In2Ga4AsPSb4 in Cm by PET-OMAD-S (machine-learned potential) => cell volume per atom 28 Å³/atom
Y6MoO12 in R-3, rhombohedral by DFT-HSE06 => cell volume per atom 13 Å³/atom